## polar orthorhombic (Pca21) Hf0.5Zr0.5O2 with In on 3.12% of the cation sites and Ta on 3.12% of the cation sites, zero stress, single Hf15Zr15InTaO64 SQS, homogeneous polarization switching via Pbcm, O ions crossing the cation planes
r²SCAN results
remark: not checked against measurements
switching barrier E_b: 161.2 meV per formula unit
energy difference between the reversed and initial states at fixed dopant positions: 0.3 meV per formula unit
spontaneous polarisation along c, taken as half the switched charge: 68.9 μC/cm²